formula, space group, system, measured, theory, calculated band gap [eV]
rhombohedral MoS2, -, -, -, HSE06@PBE, 1.26
wurtzite CdSe, P63mc, (11-20) plane strained biaxially by -1.6%, unstrained CdSe (P63mc): band gap = 1.73 eV (bulk), PBEsol, 0.53
hexagonal ordered In0.5Ga0.5S, P-6m2, "uniaxially strained by -3.6% along [0001], zero transverse strain", -, HSE06@PBE, 1.59
hexagonal CuAl5Ru, P-6m2, -, -, PBEsol, 0.00
trigonal ordered Ga0.5Al0.5N, P3m1, (0001) plane strained biaxially by -1.2%, -, HSE06@PBE, 3.90
rhombohedral ScBiSeTe2, R3m, -, -, HSE06, 0.81
trigonal BiNaTeSe, P3m1, P3m1 atomic arrangement with 67% mixed pairs, -, PBE+D3, 0.96
orthorhombic NbAlO4, Imm2, (001) plane strained biaxially by +3%, -, PBE, 3.72
BaPbTi2O6, P4mm, on the lattice of SrPbTi2O6, -, revPBE, 1.59
ordered MoS0.5Se1.5, -, "2D slab, uniaxial strain εxx = +1%, x ∥ shortest lattice vector", -, GFN1-xTB (tight binding), 1.22
rhombohedral NaHF2, R-3m, -, -, PBEsol, 6.90
monoclinic VTiHf2O8, Pm, (010) plane strained biaxially by +0.75%, -, PBEsol, 0.20